DFT results

Sc2C in P-3m1, Ca substituting for Sc, 1 in 18 / GGA-PBEsol / density of states within about 0.4 eV of the Fermi level 0.801 states/eV per atom
Co3Ru5Ge2Si6 in P4mm / AM05 / density of states within about 0.4 eV of the Fermi level 0.450 states/eV per atom / largest spin moment on one atom 0.000 μB / spin polarisation near the Fermi level -9.46 %
In5Sc3 in Cmmm, neutral vacancy on the In sublattice (V_In) (site 1 of 3), 32 atoms/cell / GGA-PBEsol / density of states within about 0.4 eV of the Fermi level 0.671 states/eV per atom
MgY2Sn9 in P4/mmm, neutral Y vacancy, 24-atom cell / r²SCAN+D3(BJ)-ATM / density of states within about 0.4 eV of the Fermi level 0.471 states/eV per atom
MoW2SiC4 in P3m1, B dopant on a C site (B_C) (next to 3 Mo and 1 W), on 1 of 16 sublattice sites / HSE / density of states within about 0.4 eV of the Fermi level 0.348 states/eV per atom
Sn2V5Ti in P-4m2, neutral vacancy on the Ti sublattice (v_Ti), 32 atoms/cell / GGA-PBEsol / density of states within about 0.4 eV of the Fermi level 1.289 states/eV per atom
Pb4ZnNi2 in C2/m / r²SCAN+rVV10 / density of states within about 0.4 eV of the Fermi level 0.448 states/eV per atom
AlGaPdRu in F-43m, Ni dopant on an Al site (Ni_Al), 25% Ni-doped / vdW-DF2 / density of states within about 0.4 eV of the Fermi level 0.652 states/eV per atom
Mo4TiS8Se2 in Cm / r²SCAN / density of states within about 0.4 eV of the Fermi level 0.277 states/eV per atom
In3Te4 in R-3m, Gd dopant on an In site (Gd_In) (site 1 of 2), on 1 of 12 sublattice sites / rVV10 (remark: doubtful) / density of states within about 0.4 eV of the Fermi level 0.435 states/eV per atom
PdNi7 in R-3m / MS-PBEl / density of states within about 0.4 eV of the Fermi level 1.115 states/eV per atom / spin polarisation near the Fermi level -70.35 % / largest spin moment on one atom 0.801 μB
PdPt6Ca3B2 in C2/m / GGA-PBEsol / density of states within about 0.4 eV of the Fermi level 0.267 states/eV per atom
Y4PdS2 in Cmcm / GGA-PBEsol (remark: doubtful: it relaxed to a cell whose proportions differ from the given one's by over 8%) / density of states within about 0.4 eV of the Fermi level 0.640 states/eV per atom
SnAg7 in Fm-3m / HSE (remark: doubtful) / density of states within about 0.4 eV of the Fermi level 0.242 states/eV per atom
Sn4AgNi2 in R-3m, Mn dopant on a Ni site (Mn_Ni), on 1 of 8 sublattice sites / GGA-PBEsol / density of states within about 0.4 eV of the Fermi level 0.408 states/eV per atom / spin polarisation near the Fermi level -7.33 % / net spin moment of the cell 2.379 μB / largest spin moment on one atom 2.505 μB
PdSe2 in Pa-3, Lu dopant on a Pd site (Lu_Pd), on 1 of 8 sublattice sites / r²SCAN / density of states within about 0.4 eV of the Fermi level 0.548 states/eV per atom